Simulation summary

formula	system	functional	remark	base-10 logarithm of the Arrhenius A factor for reaction from the adsorbed precursor state in s⁻¹ at 250 °C	lg(k/s⁻¹) for the reaction starting from the adsorbed state, 250 °C
(101)-oriented α-cristobalite SiO2 with surface Si–H species at an areal density of 4.9 nm⁻²	reaction Si-H* + MoOCl4 → Si-(MoOCl4·H)*, in-plane cell area 1.63 nm², pressure of the gas 10 Pa	transition-state theory on r2SCAN+rVV10	this method missed its lab check on sticking probabilities; with estimated vibrations	12.0	-0.1
amorphous HfO2 surface with an OH density of 6.7 nm⁻²	reaction O-H* + BuCCH → O-(BuCCH·H)* (BuCCH = 1-hexyne), in-plane cell area 1.19 nm², pressure of the gas 10 Pa	transition-state theory on r2SCAN+rVV10	this method missed its lab check on sticking probabilities; a lower path may exist; one patch of a glass that a learned potential made	10.8	-4.3
bare Ru(0001)	reaction Hf(OtBu)4 → C16H35HfO4* + H* (by C-H scission; Hf(OtBu)4 = tetrakis(tert-butoxo)hafnium) at a full inhibitor layer of acetylacetone (enol) (bound by Hacac → C5H7O2* + ½ H2; 2.5 per nm²), 1.57 nm² cell, gas at 10 Pa	transition-state theory on r2SCAN+rVV10	not checked against measurements; the inhibitors move aside, over an unknown barrier; with estimated vibrations	11.4	-5.6
bare W(110)	reaction Ti(NMe2)4 → Ti(NMe2)3* + NMe2* (Ti(NMe2)4 = tetrakis(dimethylamido)titanium), 1.13 nm² cell, gas at 10 Pa	transition-state theory on r2SCAN+rVV10	this method missed its lab check on sticking probabilities; with estimated vibrations	13.3	7.8
bare TiN(100) surface	reaction Ru(chd)(CO)3 → C9H7O3Ru* + H* (by C-H scission, with the H going to the surface's N; Ru(chd)(CO)3 = tricarbonyl(1,3-cyclohexadiene)ruthenium), in-plane cell area 1.16 nm², pressure of the gas 10 Pa	transition-state theory on r2SCAN+rVV10	this method missed its lab check on sticking probabilities; with estimated vibrations	13.6	1.7
amorphous Al2O3 with 7.2 OH per nm²	reaction SiH3(nBu) → SiH2(nBu)* + H* (SiH3(nBu) = butylsilane), 1.11 nm² cell, gas at 10 Pa	transition-state theory on r2SCAN+rVV10	this method missed its lab check on sticking probabilities; includes a surface proton's move; one patch of a glass that a learned potential made; the slab has a lower form; with estimated vibrations	11.0	1.8